SiTe [#5] by HSE06+D3 -> shortest distance from Te to its first shell of neighbours 2.523 Å, longest distance from Te to its first shell of neighbours 2.524 Å
ordered MoTe$_{1.25}$S$_{0.75}$ [#8] by r2SCAN+rVV10 -> shortest distance from Te to its first shell of neighbours 2.697 Å, longest distance from Te to its first shell of neighbours 2.737 Å